Computed values

With binary-encounter-Bethe (BEB) theory on G0W0 levels//ωB97X-D3(BJ), we obtain for gaseous InH3(NHMe2) (name: (dimethylamine)trihydridoindium) (remark: not checked against measurements) a total electron-impact ionization cross section at 70 eV of 14.4 Å², a total electron-impact ionization cross section at 100 eV of 14.0 Å², a total electron-impact ionization cross section at 200 eV of 11.2 Å², a total electron-impact ionization cross section at 500 eV of 6.72 Å² and a total electron-impact ionization cross section at 1000 eV of 4.12 Å². With PBEsol at r2SCAN's lattice, we obtain for Si on Hf's site next to Si on Hf's site in HfO2 in Pca21 (charge -2, C1 symmetry, local vibrational mode: the highest of 7) (remark: its lab check passed, but had no case like this) a harmonic wavenumber of 921 cm-1. Calculations on HCOOH* → HCO* + OH* on CO/Mo(110) (CO precoverage = 7.1 nm⁻²) (in-plane cell area 1.12 nm²) with RPBE//rev-vdW-DF2 yield an activation barrier from the adsorbed reactant of 0.22 eV and an energy of the transition state less that on the clean surface, both relative to the gas of 0.47 eV. Calculations on the elementary step CH$_{3}$N(CH$_{2}$)CH$_{3}$* → CH$_{3}$N(CH)CH$_{3}$* + H* on D0₂₃-type ZrAl$_{3}$(110) with Al termination with rev-vdW-DF2 (remark: not checked against measurements) yield a reaction energy (each species adsorbed separately) of 0.83 eV. Calculations on N on O's site near the interface of amorphous HfO2 on amorphous InGaZn4O7 (2.8 Å into the amorphous HfO2 from interface 2, at a site bonded to 3 Hf + 1 Zn) with HSE06 (remark: one site in one model) yield a net spin moment (charge state 0) of 1 μB, a length of the N atom's shortest bond, to Zn (charge state 0) of 1.915 Å, an intrinsic atomic orbital (IAO) charge of the N atom (charge state 0) of -0.92 e and a largest Hirshfeld spin of one atom, on N (charge state 0) of 0.54 μB. With r2SCAN+rVV10, we obtain for the band of the antisymmetric Hf-O stretch of OH bonded to Hf (mixed with the bend of OH bonded to Hf; one mode per cell) at the reacting site before the step O-Hf(C5H5)(OH)2* + H2O → O-Hf(OH)3* + CpH (earlier: HfCp(NMe2)3 binds at O-H and loses NMe2 as HNMe2, then H2O replaces the grafted group's NMe2 with OH, releasing HNMe2 (twice)) on alpha-cristobalite SiO$_{2}$ (101) surface carrying 4.9 × 10¹⁴ single silanols/cm² (in-plane cell area of 1.6 nm²) (remark: such values missed their lab check in r2SCAN+rVV10) a harmonic wavenumber of 581 cm-1. With r2SCAN+rVV10, we obtain for the reaction In-O + HF → In-F + H-O of one molecule with one In-O bond in amorphous InGaZnO$_{4}$ network (single typical site, bond length 2.26 Å, first shell of target In: 6 O, of leaving O: 2 Zn and 2 In, angles to the bond at O: 90°, 99°, 132°) (remark: a learned potential made the glass; other bonds change too; the molecule falls apart with no barrier) a zero-point correction to the reaction energy (from the free gas and the empty glass) of 0.13 eV. With HSE06 ΔSCF on r2SCAN geometries, we obtain for an O atom (neighbours In at 2.14 Å (which has 6 O), In at 2.17 Å (5 O), In at 2.20 Å (6 O), In at 2.46 Å (6 O); 3.7 Å from the defect) at an O vacancy holding one H (charge -1; as H on metal; the missing O was bonded to 3 In; nearest metals In at 1.7 Å, In at 2.0 Å, In at 2.3 Å, In at 2.9 Å and Zn at 3.4 Å) in amorphous InZnO_x (In/Zn = 5/1) (remark: not checked against measurements; a learned potential made the glass; the structure isn't a minimum in HSE06; it may ionize in a larger cell; metals trap two of the electrons, and in HSE06 such forms are almost never as stable as charge +1; without the cell's charged background, about 0.2 eV higher per unit of positive charge) a core-level O 1s binding-energy shift (relative to its element's mean in the defect-free film) of -0.42 eV. Calculations on the reaction CH3CH2OH* → CH3CH2O* + H* on Ru(0001) precovered with 1.9 chd per nm² (1.59 nm² cell, chd: 1,3-cyclohexadiene) with r2SCAN+rVV10//rev-vdW-DF2 (remark: the same calculation in rev-vdW-DF2 missed its lab check on clean surfaces' barriers; any barrier to entering the layer is left out) yield an energy of the transition state relative to the gas-phase reactant of -0.09 eV. With r2SCAN, we obtain for the V_N–Br complex in Ta$_{2}$N in P-31m, #162 (energetically preferred N site, Br adjacent to 6 Ta and 3 N, includes forming the vacancy, bromine uptake from HBr giving off H$_{2}$, removed atom going to pure nitrogen) (remark: not checked against measurements) a solution energy (without zero-point energy) of 9.18 eV and a solution energy (with zero-point energy) of 9.20 eV. Calculations on initially bare GaAs(110), after adsorbing 17.7 H per nm² (1.35 nm² cell) with RPBE//r2SCAN+rVV10 (remark: a rebuilt layer, which a real surface needn't reach; r2SCAN+rVV10 missed its lab check on level shifts) yield a shift of the vacuum level from the unmodified surface (against the potential deep in the slab) of -0.60 eV. With r2SCAN+rVV10, we obtain for Nb_6 on single-layer WS$_{2}$ (lowest-energy structure found, unreacted with the surface) (remark: this method missed its lab check) an energy per atom relative to the bulk metal of 2.31 eV, a binding energy per atom against free atoms (positive if bound) of 4.45 eV, an energy to split into adsorbed clusters of 4 and 2 atoms of 4.48 eV and an energy to split into adsorbed clusters of 3 and 3 atoms of 4.20 eV. Calculations on substitutional boron on an ruthenium site in a-Ru$_{50}$Zr$_{50}$ (average over sites) with PBEsol on r2SCAN geometries (remark: not checked against measurements; a learned potential made the glass; only 1 site gave a value; sites were chosen for an easy hop of the host's atom) yield a binding energy to a neighbouring Ru vacancy (positive if they attract) of -0.38 eV. With r2SCAN on r2SCAN+rVV10 geometries, we obtain for an O atom (bonded to C and Ti; accepting an H bond from O; one of 4 alike) of intact adsorbed Ti(OEt)4 on hydroxylated alpha-phase Al$_{2}$O$_{3}$ (0001) with 15.3 × 10¹⁴ bridging OH groups per cm² (coverage = 0.73/nm2) a Bader charge of O (ground state) of -1.17 e, a Bader charge of O (with the core hole, counting its charge) of -0.71 e, an adsorbate's gain of Bader electrons with the core hole (which overstates the charge transfer) of 0.11 and a range of the initial-state O 1s shifts over the like atoms (highest less lowest) of 0.35 eV. With PBEsol at r2SCAN's lattice, we obtain for Li substituting for Zn next to a Se-site vacancy in zincblende ZnSe (q = -1, C3v) (remark: the structure may be metastable in r2SCAN) a mean distance from Li to 3 Se neighbours (for the defect's Li, 64-site cell, one k-point) of 2.488 Å. With transition-state theory with Eckart tunneling on PBE0-D3(BJ)//ωB97X-D3(BJ), we obtain for the abstraction reaction W(CH$_{3}$)$_{6}$ + CH$_{3}$ → W(CH$_{2}$)(CH$_{3}$)$_{5}$ + CH$_{4}$ in the gas phase (remark: not checked against measurements) a log10 of the rate constant in cm³ molecule⁻¹ s⁻¹ (100 °C, high-pressure limit) of -15.0, a log10 of the rate constant in cm³ molecule⁻¹ s⁻¹ (200 °C, high-pressure limit) of -14.6, a log10 of the rate constant in cm³ molecule⁻¹ s⁻¹ (300 °C, high-pressure limit) of -14.3 and a log10 of the rate constant in cm³ molecule⁻¹ s⁻¹ (400 °C, high-pressure limit) of -14.1. Calculations on one Cr atom on a free-standing trigonal-prismatic (1H) WS$_{2}$ monolayer with two adjacent S top-bottom pairs missing with r2SCAN+rVV10 (remark: this method missed its lab check) yield an energy relative to the free atom (at the transition state for passing through) of -0.49 eV and an energy relative to an adatom on the pristine sheet (at the transition state for passing through) of 0.55 eV. Calculations on the second intermediate in the aqueous cleavage of the Si-P bond of SiH2(OH)-PH2 (a cluster model of phosphorus-doped silicon) by NH2O⁻ (3 further explicit waters, etchant at 1 mol/L, associative path; at this point: with the bond broken and a new group on the center) with B3LYP-D4/C-PCM yield a Si-P distance (bond to the leaving group) of 4.216 Å. Calculations on Ag substituting for Al in wurtzite AlN (charge +1, spin 3/2, about C3v symmetry, nucleus: Al with 4 N at 1.88 to 1.89 Å, 3.14 Å from the atom with the most spin, mean of 3 alike) with PBEsol on HSE06 geometries yield a quadrupole coupling eQVzz/h of ²⁷Al of 3.12 MHz and a net spin on the atom (in its Voronoi cell) of 0.005 electrons. Calculations on La migration by the vacancy mechanism in Ti2AlN in P63/mmc (on Al's site, paired with a vacancy of Al) with PBEsol on r2SCAN geometries (remark: the same calculation in r2SCAN missed its lab check) yield an activation energy of diffusion at a fixed vacancy concentration of 0.12 eV. With r2SCAN, we obtain for Zn$_{2}$SnO$_{4}$ (P$_{4122}$) with 12.5% of the Zn sites occupied by Ti (3.1×10²¹ cm⁻³) (neutral charge state, periodic dopant images, 6 O nearest neighbours, cell held at the pristine r2SCAN lattice) (remark: the same calculation in HSE06 missed its lab check) a change from spin-orbit coupling in the optical effective mass (undoped host with as many electrons in rigid bands) of 0.0 %. Calculations on the reaction SiCl3CH3(g) → SiCl2CH3* + Cl* (dissociative adsorption; SiCl2CH3 goes to the C atom and Cl to the Si atom) at two bonded surface atoms (bare Si and bare C) on 4H-SiC(11-20) with all other surface sites terminated by H (in-plane supercell area of 1.07 nm²) with transition-state theory on RPBE//r2SCAN+rVV10 (remark: r2SCAN+rVV10 missed its lab check on barriers) yield a log10 of the rate of crossing the barrier in s⁻¹ (from the gas at 1 Torr, per free site, 1100 °C) of -3.8, a log10 of the rate of crossing the barrier in s⁻¹ (from the gas at 1 Torr, per free site, 1350 °C) of -3.1 and a log10 of the rate of crossing the barrier in s⁻¹ (from the gas at 1 Torr, per free site, 1600 °C) of -2.5. With r2SCAN ΔSCF on HSE06 geometries, we obtain for an O atom (bonded to 1 H at 0.96 Å, 1 Si at 1.69 Å and 1 Hf at 2.40 Å; bonded to the added H; 1.0 Å into the amorphous SiO2 from the interface) at an O vacancy with added 2 H (charge +4; 0.5 Å into the amorphous SiO2 from the interface) in a stack of (001)-oriented monoclinic HfO$_{2}$ on amorphous SiO$_{2}$ (remark: atoms' shifts narrowly missed their lab check; one small model of the interface; atoms move off their sites; the passivant doesn't stay bonded at the defect; includes this model's interface dipole) a core-level O 1s binding-energy shift (relative to the mean line inside the monoclinic HfO2 without the defect) of 4.56 eV. Calculations on a normal near-interface Hf-O bond in the o-Hf$_{0.5}$Zr$_{0.5}$O$_{2}$(100) on a-Al$_{2}$O$_{3}$ system (0.0 Å into the amorphous Al2O3 from interface 1, total charge 0, reaction: among the atoms of Hf-O + H2, a step that breaks Hf-O and H-H and forms Zr-H, Al-H and O-H) with r2SCAN (remark: one path at one site in one model; a more direct path may be much lower; more than one step, with one saddle converged; not checked against measurements) yield a forward barrier of 1.98 eV and a reverse barrier of 1.32 eV. With HSE06 on r2SCAN geometries, we obtain for an O atom (bonded to 3 In and 1 Zn; 3.34 Å from the defect) at interstitial H (charge -1; as a hydroxyl; nearest metals Zn at 2.4 Å, In at 2.5 Å, Zn at 2.6 Å, In at 2.8 Å and In at 3.1 Å) in amorphous InZnO_x (In/Zn = 2/1) (remark: such values missed their lab check; a learned potential made the glass; metals trap two of the electrons, and in HSE06 such forms are almost never as stable as charge +1; includes a lasting rearrangement of the glass) a quadrupole coupling C_Q of ¹⁷O of -2.15 MHz. Calculations on an O vacancy near the interface of HfO$_{2}$ on SiO$_{2}$ on Si(001) (4.6 Å deep in a-HfO$_{2}$, measured from interface 3, the 2nd SiO$_{2}$/HfO$_{2}$ interface, 3-fold Hf-coordinated site) with r2SCAN (remark: one site in one model; one charge is only metastable; includes a wider rearrangement of the stack; not converged with the cell's size; a lower structure may be missing; the same calculation in HSE06 missed its lab check) yield a transition level above valence band of Si (+2/+1) of 0.90 eV. With HSE06 on r2SCAN geometries, we obtain for an In atom (bonded to 5 O at 2.10 to 2.33 Å) in amorphous InZnO_x (In/Zn = 1/2) (pristine structure from quench run 5) (remark: such values missed their lab check, which had only other elements; a learned potential made the glass) a quadrupole coupling C_Q of ¹¹⁵In of -139 MHz. Calculations on the reaction Sr(NMe2)* + F* + HNMe2(g) → Sr(NMe2)2* + HF(g) at a top Sr atom (originally bonded to 7 F) on (111)-oriented SrF$_{2}$ surface (surface area of 1.29 nm² per cell) with HSE06-D3(BJ)//r2SCAN+rVV10 (remark: not checked against measurements) yield a reaction energy of the ligand's uptake of 2.08 eV. Calculations on the etch step *GaCl2 + *N + HF(g) + H2O(g) → *GaCl2-F + *N-H + H2O(g), where F is shared with Ga (HF splitting its H-F bond over GaCl2 and N, with H2O as the proton's relay) on (0001) surface of GaN with an Cl : top-Ga ratio of 3 : 4 (surface area of 1.05 nm² per cell) with RPBE//r2SCAN+rVV10 (remark: not checked against measurements; other bonds change too; the polar slab has an unscreened field; the product isn't quite the equation's) yield a reaction energy (from the separated reactants to the separated products) of 1.20 eV, a reaction energy (from the separated reactants to the adsorbed products, before desorption) of 1.05 eV and a desorption energy of the gaseous product of 0.16 eV. Calculations on rutile TiO2 with 1 La for Ti and 1 V for Ti in 16 formula units (lowest arrangement found, stress-free, space group P1) with r2SCAN+rVV10 (remark: not checked against measurements; the rutile cell is partly reconstructed; the rutile cell can't hold a distortion that may lower it) yield a mean bond length of Ti of 1.950 Å, a shortest bond of Ti of 1.810 Å, an effective coordination number of Ti of 5.6, a largest displacement of Ti from its ideal site of 0.27 Å, a mean bond length of V of 1.778 Å and a shortest bond of V of 1.723 Å. Calculations on Bi on Pd's site in Pd2Si in P-62m (the lowest of the inequivalent sites, rich limits set by the pure elements or spontaneous vacancies, ignoring other compounds) with RPBE on r2SCAN geometries (remark: not checked against measurements) yield a solution energy (Pd-rich, Bi from bulk Bi) of 2.14 eV and a solution energy (Si-rich, Bi from bulk Bi) of 1.15 eV. Calculations on a Si atom (bonded to 2 Si at 2.31 to 2.35 Å and 1 Ge at 2.40 Å; 2.4 Å from the defect's centre; 1.7 Å into the Si0.75Ge0.25 from the Si0.75Ge0.25/SiO2 interface at the channel's upper face) at a Si vacancy with added 3 H (charge -1; 3.2 Å into the Si0.75Ge0.25 from the Si0.75Ge0.25/SiO2 interface at the channel's upper face) in a stack of HfO$_{2}$/SiO$_{2}$ on strained Si$_{0.75}$Ge$_{0.25}$(001) lattice-matched in plane to Si with HSE06 ΔSCF (remark: atoms' shifts narrowly missed their lab check; one small model of the interface; the alloy is an ordered stand-in; the frozen core made Si's shifts 12% too large in test molecules) yield a core-level Si 2p binding-energy shift (relative to the mean line inside the Si0.75Ge0.25 without the defect) of -1.48 eV.